rutile nickel(II) fluoride (space group P42/mnm), +0.8% biaxial strain in the (001) plane by PBEsol -> calculated band gap 1.08 eV [experiment: unstrained NiF2 (P42/mnm): band gap 9.0 eV]